{"formula": "orthorhombic ZrSi2", "sg": "Cmcm", "case": "isolated 1.1 nm thick (001) slab, 6 atomic layers, 300 K, current along [100]", "xc": "RPBE on rescaled r²SCAN geometries", "remark": "not checked against measurements", "Sharvin conductance per width GSh/W at a Fermi-level offset of -0.2 eV [G₀/nm]": 5.90, "Sharvin conductance per width GSh/W at a Fermi-level offset of -0.1 eV [G₀/nm]": 5.57, "Sharvin conductance per width GSh/W at a Fermi-level offset of +0.1 eV [G₀/nm]": 4.99, "Sharvin conductance per width GSh/W at a Fermi-level offset of +0.2 eV [G₀/nm]": 4.10}
{"formula": "tetragonal NbAs", "sg": "I41md", "case": "isolated 0.69 nm thick (100) slab, 4 atomic layers, with 2.4 Cl atoms/nm² adsorbed in an ordered layer on the top face, 300 K, current along [010]", "xc": "DFT (r2SCAN)", "remark": "not checked against measurements; a slightly lower magnetic state may exist", "Sharvin conductance per width GSh/W at a Fermi-level offset of -0.2 eV [G₀/nm]": 3.48, "Sharvin conductance per width GSh/W at a Fermi-level offset of -0.1 eV [G₀/nm]": 2.69, "Sharvin conductance per width GSh/W at a Fermi-level offset of +0.1 eV [G₀/nm]": 3.33, "Sharvin conductance per width GSh/W at a Fermi-level offset of +0.2 eV [G₀/nm]": 3.08}
{"formula": "tetragonal Al3Ti", "sg": "I4/mmm", "case": "isolated 0.91 nm thick (112) slab, D022 structure, 4 atomic layers, 300 K, current along [11-1]", "xc": "PBEsol on rescaled r²SCAN geometries", "remark": "not checked against measurements; functionals differ widely on its moments", "Sharvin conductance per width GSh/W at a Fermi-level offset of -0.2 eV [G₀/nm]": 5.45, "Sharvin conductance per width GSh/W at a Fermi-level offset of -0.1 eV [G₀/nm]": 5.96, "Sharvin conductance per width GSh/W at a Fermi-level offset of +0.1 eV [G₀/nm]": 4.88, "Sharvin conductance per width GSh/W at a Fermi-level offset of +0.2 eV [G₀/nm]": 4.46}
{"formula": "cubic OsSi", "sg": "Pm-3m", "case": "isolated 1.03 nm thick (100) slab, 7 atomic layers, both faces Si-terminated, 300 K, current along [010]", "xc": "DFT (r2SCAN)", "remark": "not checked against measurements; magnetic here, unlike the bulk, perhaps spuriously; functionals differ widely on its moments", "Sharvin conductance per width GSh/W at a Fermi-level offset of -0.2 eV [G₀/nm]": 8.22, "Sharvin conductance per width GSh/W at a Fermi-level offset of -0.1 eV [G₀/nm]": 7.88, "Sharvin conductance per width GSh/W at a Fermi-level offset of +0.1 eV [G₀/nm]": 8.30, "Sharvin conductance per width GSh/W at a Fermi-level offset of +0.2 eV [G₀/nm]": 8.54}
{"formula": "cubic PtAl", "sg": "P213", "case": "isolated 1.22 nm thick (100) slab, 10 atomic layers, both faces Al/Pt-terminated and cut 0.92 Å above the next Al/Pt layer, with 4.2 Cl atoms/nm² adsorbed in an ordered layer on the top face, 300 K, current along the less conductive in-plane <100> axis", "xc": "RPBE on rescaled r²SCAN geometries", "remark": "not checked against measurements", "ballistic conductance per unit width G/W [G₀/nm]": 4.08, "ballistic conductance per unit area [×10¹⁵ S/m²]": 0.256, "conductance per unit cross section relative to bulk in the ballistic limit": 1.10, "electrical conductivity normalized to the bulk value for the same constant relaxation time": 1.01, "fraction of the adsorbate-free film's ballistic conductance along the same lattice direction": 0.800}
{"formula": "Al3Ir", "sg": "P63/mmc", "case": "free-standing 1.94 nm thick (10-10) film, 16 atomic layers, both faces Al-terminated, 300 K, current along [0001]", "xc": "DFT (r2SCAN)", "remark": "not checked against measurements; partly reconstructed from the ideal cut", "Sharvin conductance per width GSh/W at a Fermi-level offset of -0.2 eV [G₀/nm]": 5.53, "Sharvin conductance per width GSh/W at a Fermi-level offset of -0.1 eV [G₀/nm]": 5.11, "Sharvin conductance per width GSh/W at a Fermi-level offset of +0.1 eV [G₀/nm]": 4.28, "Sharvin conductance per width GSh/W at a Fermi-level offset of +0.2 eV [G₀/nm]": 4.13}
{"formula": "hexagonal Co", "sg": "P63/mmc", "case": "isolated 1.1 nm thick (11-20) slab, 9 atomic layers, 300 K, current along [1-100]", "xc": "DFT (PBEsol)", "remark": "not checked against measurements; a lower magnetic state may have been missed", "Sharvin conductance per width GSh/W at a Fermi-level offset of -0.2 eV [G₀/nm]": 11.0, "Sharvin conductance per width GSh/W at a Fermi-level offset of -0.1 eV [G₀/nm]": 11.2, "Sharvin conductance per width GSh/W at a Fermi-level offset of +0.1 eV [G₀/nm]": 11.1, "Sharvin conductance per width GSh/W at a Fermi-level offset of +0.2 eV [G₀/nm]": 11.7}
{"formula": "hexagonal TaN", "sg": "P-6m2", "case": "isolated 1.3 nm thick (0001) slab, 9 atomic layers, both faces Ta-terminated, with 6.7 F atoms/nm² adsorbed in an ordered layer on the top face, 300 K, current along [1-100]", "xc": "PBEsol on rescaled r²SCAN geometries", "remark": "not checked against measurements; a slightly lower magnetic state may exist", "Sharvin conductance per width GSh/W at a Fermi-level offset of -0.2 eV [G₀/nm]": 6.54, "Sharvin conductance per width GSh/W at a Fermi-level offset of -0.1 eV [G₀/nm]": 6.01, "Sharvin conductance per width GSh/W at a Fermi-level offset of +0.1 eV [G₀/nm]": 4.77, "Sharvin conductance per width GSh/W at a Fermi-level offset of +0.2 eV [G₀/nm]": 4.01}
{"formula": "Re", "sg": "P63/mmc", "case": "free-standing 0.42 nm thick (10-11) film, 4 atomic layers, both faces Re-terminated and cut 0.35 Å above the next layer, 300 K, current along [1-210]", "xc": "DFT (r2SCAN)", "remark": "not checked against measurements", "Sharvin conductance per width GSh/W at a Fermi-level offset of -0.2 eV [G₀/nm]": 10.5, "Sharvin conductance per width GSh/W at a Fermi-level offset of -0.1 eV [G₀/nm]": 8.96, "Sharvin conductance per width GSh/W at a Fermi-level offset of +0.1 eV [G₀/nm]": 6.88, "Sharvin conductance per width GSh/W at a Fermi-level offset of +0.2 eV [G₀/nm]": 9.23}
{"formula": "tetragonal Pt2Si", "sg": "I4/mmm", "case": "isolated 0.4 nm thick (001) slab, 3 atomic layers, both faces Si-terminated, 300 K, current along [110]", "xc": "PBEsol on rescaled r²SCAN geometries", "remark": "not checked against measurements", "ballistic conductance per unit width G/W [G₀/nm]": 1.55, "ballistic conductance per unit area [×10¹⁵ S/m²]": 0.303, "conductance per unit cross section relative to bulk in the ballistic limit": 0.560, "electrical conductivity normalized to the bulk value for the same constant relaxation time": 0.489}
{"formula": "hexagonal NbSi2", "sg": "P6222", "case": "isolated 1.1 nm thick (0001) slab, 5 atomic layers, 300 K, current along [11-20]", "xc": "RPBE on rescaled r²SCAN geometries", "remark": "not checked against measurements", "ballistic conductance per unit width G/W [G₀/nm]": 8.08, "ballistic conductance per unit area [×10¹⁵ S/m²]": 0.566, "conductance per unit cross section relative to bulk in the ballistic limit": 1.60, "electrical conductivity normalized to the bulk value for the same constant relaxation time": 1.07}
{"formula": "cubic Al3Sc", "sg": "Pm-3m", "case": "isolated 0.94 nm thick (111) slab, 4 atomic layers, 300 K, current along [1-21]", "xc": "DFT (r2SCAN)", "remark": "not checked against measurements", "Sharvin conductance per width GSh/W at a Fermi-level offset of +0.2 eV [G₀/nm]": 5.22}